First-principles data

Crystal; Case; Theory; Remark; Reaction barrier measured from the adsorbed reactant [eV]
SiH₂Cl₂* → SiHCl₂* + H* on the Ni-terminated δ-Ni₂Si(100) surface (b < a < c setting) with 13.4 Si/nm² preadsorbed; 1.05 nm² surface supercell; RPBE//rev-vdW-DF2; "the surface itself rearranges; the reactant is unbound in this method, so this means little"; 0.67